CrHg6 (space group Fm-3m, cubic) by PET-OMat-S (machine-learned potential) → ΔHf 0.2 eV/atom
Cs2LiInI6 (space group P4/mmm, tetragonal) by DFT-r2SCAN (remark: doubtful: it includes the strain energy of another functional's geometry) → ΔHf -1.4 eV/atom
HfTa2O6 (space group I4/mmm, tetragonal) by DFT-r2SCAN (remark: doubtful: it includes the strain energy of another functional's geometry) → ΔHf -3.0 eV/atom
Cs3HBr2 (space group P-6m2, hexagonal) by DFT-PBE → ΔHf -1.3 eV/atom
SnZr3Ge4 (space group P-43m) by DFT-PBE → ΔHf 0.3 eV/atom
NdCo3Sn6 (space group Pmmn, orthorhombic) by DFT-PBE → ΔHf -0.2 eV/atom
rock-salt InN (space group Fm-3m, cubic) by PET-MAD-S 1.6 (machine-learned potential) → ΔHf 0.0 eV/atom; vs experiment: InN (P63mc): formation enthalpy -4.2 kcal/mol (298 K)
TiSiC2 (space group P-4m2, tetragonal) by DFT (LDA) → ΔHf 0.0 eV/atom
Sn2SiGe3 (space group Cm, monoclinic) by DFT-PBE → ΔHf 0.1 eV/atom
TiTaNi2Si4 (space group P2/m, monoclinic) by vdW-DF-cx (remark: doubtful: it includes the strain energy of another functional's geometry) → ΔHf -0.5 eV/atom
RuAl2N3 (space group Pmmn, orthorhombic) by DFT-PBE (remark: doubtful: it includes the strain energy of another functional's geometry) → ΔHf -0.6 eV/atom
CsCoCrF6 (space group C2/m, monoclinic) by PBE+U → ΔHf -2.9 eV/atom
Si3GeSn2 (space group F222) by DFT-PBE → ΔHf 0.3 eV/atom
Zr3Ta3C4 (space group P3m1, trigonal) by PET-OMat-S (machine-learned potential) → ΔHf -0.6 eV/atom
TaZr2GeO8 (space group P-4m2, tetragonal) by MACE-MPA-0 (machine-learned potential) → ΔHf -2.8 eV/atom
tetragonal FeTe by rev-vdW-DF2 → ΔHf 0.0 eV/atom